Computed values

At the r2SCAN+rVV10 level, AuGaTe2 (I-42d) shows a bulk-to-shear modulus ratio of 2.72, a compressional wave velocity of 3.40 km s⁻¹, a shear sound velocity of 1.69 km s⁻¹, a mean sound velocity v$_m$ of 1.90 km s⁻¹, a Θ$_D$ of 183 K and a minimum lattice thermal conductivity κ$_{min}$ of 0.39 W/mK.